At the HSE06 ΔSCF on r2SCAN+rVV10 geometries level, a surface Hf atom (bonded to 4 O and 2 F, and to O of the adsorbate; 1.0 Å below the adsorbate-free surface's top heavy atom; one of 2 alike) beside reacted Si(OEt)4 (split into C6H15O3Si (on Hf and O) and C2H5O (on Hf)) on F-terminated monoclinic HfO2(001) (7.6 bridging F/nm²) (coverage 0.95 per nm²) (remark: its lab check passed, but had no case like this; one of several forms of this termination; the surface is metastable, as it has a lower form; other products may be lower; less sure for a transition metal in a compound) shows a Hf 4f7/2 core-level shift with respect to the substrate line of 0.23 eV.